{"compound": "CuAu-type NaBi(1 1 0) surface", "system": "4.8 Å film", "method": "PBE+D3", "surface energy [J/m2]": 0.40}
{"compound": "Fe2Co3Cu3", "space_group": "P4mm, no. 99", "method": "DFT-PBEsol", "density of states within about 0.4 eV of the Fermi level [states/eV per atom]": 0.870, "spin polarisation near the Fermi level [%]": -46.91, "largest spin moment on one atom [μB]": 2.610}
{"compound": "rock-salt InN(0 0 1) surface", "space_group": "Fm-3m, no. 225", "system": "18.6 Å film", "method": "DFT (LDA)", "surface energy [J/m2]": 1.04}
{"compound": "Hf4CN(0 1 0) surface", "space_group": "Cmmm, no. 65", "system": "11.3 Å film", "method": "DFT-PBEsol", "density of states within about 0.2 eV of the Fermi level [states/eV per atom]": 0.712}
{"compound": "Cd2MgS3", "space_group": "P3m1, no. 156", "system": "arsenic-on-sulfur substitution (next to 1 Cd and 3 Mg), 1 in 12", "method": "mBJ", "net spin moment of the cell [μB]": 1, "largest spin moment on one atom [μB]": 0.388}
{"compound": "ScGaN2(0 1 0) surface", "space_group": "Pmmn, no. 59", "system": "4.5 Å film", "method": "DFT-PBE", "electron affinity [eV]": 2.28}
{"compound": "MoGeSi", "space_group": "P21/m, no. 11", "method": "DFT (LDA)", "remark": "doubtful: it includes the strain energy of another functional's geometry", "formation energy [eV/atom]": -0.38}
{"compound": "Sb2Se2Te", "space_group": "R-3m", "system": "sheet, 3 layers", "method": "PET-OMat-S+D3(BJ) (machine-learned potential)", "cleavage energy [J/m2]": 0.38}
{"compound": "Nb2W2S5Se3", "space_group": "P3m1, no. 156", "method": "PBE+D3(BJ)", "density of states within about 0.4 eV of the Fermi level [states/eV per atom]": 0.368}
{"compound": "GaAlN2", "system": "(110) surface slab, about 10 Å thick ({100} on the underlying cubic axes)", "method": "HSE06@PBE", "electron affinity [eV]": 3.27}
{"compound": "MgLuYAl", "space_group": "F-43m, no. 216", "method": "DFT-PBEsol", "elastic constant C44 [GPa]": 65.40, "Poisson's ratio (Hill average)": 0.240, "longitudinal speed of sound in a polycrystal [km/s]": 4.450, "transverse speed of sound in a polycrystal [km/s]": 2.601, "elastic Debye temperature [K]": 300.5}
{"compound": "CsSnI2Br perovskite", "space_group": "P4/mmm, no. 123", "method": "revPBE", "hole mass (harmonic mean over directions) [m_e]": 0.048}
{"compound": "In3GaP3As", "space_group": "Cm, no. 8", "system": "zinc-on-indium substitution (site 2 of 3), 1 in 12", "method": "PBE+D3(BJ)", "remark": "doubtful: it includes the strain energy of another functional's geometry", "substitution energy [eV]": 0.55}
{"compound": "Sb4Se3Te3", "space_group": "C2/m", "system": "sheet, 2 layers", "method": "DFT-PBE", "ionization potential [eV]": 4.76}
{"compound": "BiSbTe3", "space_group": "P21/m, no. 11", "system": "nanosheet, 2 layers", "method": "RPBE+D3(BJ)", "ionization potential [eV]": 4.78}
{"compound": "HfNCl", "space_group": "R-3m, no. 166", "system": "nanosheet, 2 layers", "method": "PBE+D3(BJ)", "electron affinity [eV]": 4.29}
{"compound": "Y2Sc3N5(1 1 0) surface", "space_group": "I4/mmm, no. 139", "system": "4.7 Å film", "method": "vdW-DF-cx", "electron affinity [eV]": 2.42}
{"compound": "SiGeO4", "space_group": "C2221, no. 20", "method": "DFT-PBE", "remark": "doubtful: it includes the strain energy of another functional's geometry", "formation energy [eV/atom]": -2.09}
{"compound": "SrMgSe2", "space_group": "R-3m, no. 166", "system": "rubidium-on-strontium substitution, under -1.5% of biaxial strain in the (0001) plane ({111} on the underlying cubic axes), 1 in 7", "method": "PBE+D3", "computed widest gap near the Fermi level [eV]": 2.379, "computed gap between filled and empty levels [eV]": 0.000}
{"compound": "AlCl3", "space_group": "C2/m, no. 12", "system": "nanosheet, 2 layers", "method": "vdW-DF-cx", "electron effective mass [m_e]": 1.30}
{"compound": "tetragonal AgGaS2(1 1 0) surface", "system": "5.9 Å film", "method": "DFT-PBE", "electron affinity [eV]": 4.23}
{"compound": "HgZnSeTe(11-20) surface", "space_group": "P3m1, no. 156", "system": "12.9 Å film", "method": "SCAN", "remark": "doubtful: it includes the strain energy of another functional's geometry", "surface energy [J/m2]": 0.20}
{"compound": "CrAsBr", "space_group": "R3m, no. 160", "method": "DFT-PBEsol", "formation energy [eV/atom]": -0.20}
{"compound": "HfTiVN3(0 1 0) surface", "space_group": "Imm2, no. 44", "system": "4.4 Å film", "method": "optB88-vdW", "density of states within about 0.2 eV of the Fermi level [states/eV per atom]": 0.458, "spin polarisation near the Fermi level [%]": -10.59}